First-principles data

ZrAgAl₂ (space group P4/mmm, no. 123) | r²SCAN | elastic constant (C11) 180 GPa | elastic constant (C12) 83.6 GPa | elastic constant (C13) 79.8 GPa | elastic constant (C33) 169 GPa | elastic constant (C44) 79.8 GPa | elastic constant (C66) 76.8 GPa
H₅As₃O₁₀ (space group P1̄, no. 2) | r2SCAN+rVV10 | elastic constant (C44) 24.7 GPa | elastic constant (C55) 30.0 GPa | elastic constant (C66) 22.0 GPa | elastic constant (C14) 13.1 GPa | elastic constant (C15) -6.0 GPa | elastic constant (C16) 0.4 GPa